Computed values

With optB86b-vdW, we obtain for paramelaconite (Cu4O3) (remark: in its own antiferromagnetic order) a net magnetic moment of 0.0 μB per atom.